Simulation summary

At the r2SCAN+rVV10 level, the reaction O-[C3H9Si]* + SiH2I2 → O-SiH2I* + [C3H9Si]I at a full inhibitor layer of (dimethylamino)trimethylsilane (bound by SiMe3(NMe2) + H* → SiC3H9* + C2H7N; 2.8 per nm²) on a-SiO2 with a surface OH coverage of 4.1 per nm² (slab cell with a surface area of 1.45 nm²) (remark: one patch of a glass that a learned potential made; the slab has a lower form) shows a reacting Si-I distance at the transition state (shorter of two) of 2.56 Å, a reacting Si-I distance at the transition state (longer of two) of 2.93 Å, a reacting Si-O distance at the transition state (shorter of two) of 1.82 Å and a reacting Si-O distance at the transition state (longer of two) of 2.37 Å.